Computed values

According to r²SCAN+rVV10, one Cr atom on free-standing monolayer graphene with a single-hexagon pore of six missing atoms (where it lands) (remark: the spin state depends on the k-mesh) has an atomic moment of chromium by Hirshfeld analysis of 3.75 μ_B and a N↑ − N↓ of 2 μ_B.